Computed values

4-layer stack of BN in Ab Bc Ca Ab stacking, anion positions in capital letters, lowest atomic plane first
functional: HSE06 on r2SCAN+rVV10 geometries
remark: not checked against measurements
share of the conduction band minimum on layer 1 from the bottom: 6 %
share of the conduction band minimum on layer 2 from the bottom: 22 %
share of the conduction band minimum on layer 3 from the bottom: 41 %
share of the conduction band minimum on layer 4 from the bottom: 31 %

4-layer stack of InSe in AbbA CaaC AccA CbbC stacking, anion positions in capital letters, lowest atomic plane first
functional: r2SCAN+rVV10
remark: not checked against measurements
share of the conduction band minimum on layer 1 from the bottom: 20 %
share of the conduction band minimum on layer 2 from the bottom: 30 %
share of the conduction band minimum on layer 3 from the bottom: 30 %
share of the conduction band minimum on layer 4 from the bottom: 20 %

4-layer WS₂ with AbA BcB CbC AcA stacking, anion positions in capital letters, lowest atomic plane first
functional: r2SCAN+rVV10
remark: not checked against measurements
share of the conduction band minimum on layer 1 from the bottom: 16 %
share of the conduction band minimum on layer 2 from the bottom: 34 %
share of the conduction band minimum on layer 3 from the bottom: 34 %
share of the conduction band minimum on layer 4 from the bottom: 16 %

4-layer stack of MoSi2N4 in AbBcBbA BcCaCcB CaAbAaC AbBcBbA stacking, anion positions in capital letters, lowest atomic plane first
functional: r2SCAN+rVV10
remark: not checked against measurements
share of the conduction band minimum on layer 1 from the bottom: 0.00 %
share of the conduction band minimum on layer 2 from the bottom: 0.00 %
share of the conduction band minimum on layer 3 from the bottom: 0.00 %
share of the conduction band minimum on layer 4 from the bottom: 100 %

AbA–BcB–AbA–BaB stacking configuration of 4-layer MoS₂, anion positions in capital letters, lowest atomic plane first
functional: r2SCAN+rVV10
remark: not checked against measurements
share of the conduction band minimum on layer 1 from the bottom: 0.00 %
share of the conduction band minimum on layer 2 from the bottom: 0.00 %
share of the conduction band minimum on layer 3 from the bottom: 100 %
share of the conduction band minimum on layer 4 from the bottom: 0.00 %

4-layer stack of GaS in AbbA BccB AbbA BccB stacking, anion positions in capital letters, lowest atomic plane first
functional: HSE06 on r2SCAN+rVV10 geometries
remark: not checked against measurements
share of the conduction band minimum on layer 1 from the bottom: 6 %
share of the conduction band minimum on layer 2 from the bottom: 45 %
share of the conduction band minimum on layer 3 from the bottom: 39 %
share of the conduction band minimum on layer 4 from the bottom: 9 %

MoSe₂ (4 layers, stacked AbA BcB CaC AbA), anion positions in capital letters, lowest atomic plane first
functional: rev-vdW-DF2 with spin-orbit coupling
remark: not checked against measurements
share of the conduction band minimum on layer 1 from the bottom: 30 %
share of the conduction band minimum on layer 2 from the bottom: 42 %
share of the conduction band minimum on layer 3 from the bottom: 23 %
share of the conduction band minimum on layer 4 from the bottom: 6 %

few-layer WSe₂ (N = 4, stacking order AbA BcB CbC BaB), anion positions in capital letters, lowest atomic plane first
functional: r2SCAN+rVV10
remark: not checked against measurements
share of the conduction band minimum on layer 1 from the bottom: 19 %
share of the conduction band minimum on layer 2 from the bottom: 38 %
share of the conduction band minimum on layer 3 from the bottom: 35 %
share of the conduction band minimum on layer 4 from the bottom: 9 %

a 4-layer stack of H-MoTe2 in AbA CaC BcB CbC stacking, sites lettered from the bottom, anions in capitals
functional: r2SCAN+rVV10
remark: not checked against measurements
share of the conduction band minimum on layer 1 from the bottom: 4 %
share of the conduction band minimum on layer 2 from the bottom: 21 %
share of the conduction band minimum on layer 3 from the bottom: 47 %
share of the conduction band minimum on layer 4 from the bottom: 27 %

4-layer stack of GaSe in AbbA BccB CaaC AbbA stacking, anion positions in capital letters, lowest atomic plane first
functional: r2SCAN+rVV10
remark: not checked against measurements
share of the conduction band minimum on layer 1 from the bottom: 22 %
share of the conduction band minimum on layer 2 from the bottom: 33 %
share of the conduction band minimum on layer 3 from the bottom: 29 %
share of the conduction band minimum on layer 4 from the bottom: 16 %

4-layer stack of WSi2N4 in AbBcBbA BcCaCcB CaAbAaC AbBcBbA stacking, anion positions in capital letters, lowest atomic plane first
functional: HSE06 on r2SCAN+rVV10 geometries
remark: not checked against measurements
share of the conduction band minimum on layer 1 from the bottom: 0.00 %
share of the conduction band minimum on layer 2 from the bottom: 0.00 %
share of the conduction band minimum on layer 3 from the bottom: 0.00 %
share of the conduction band minimum on layer 4 from the bottom: 100 %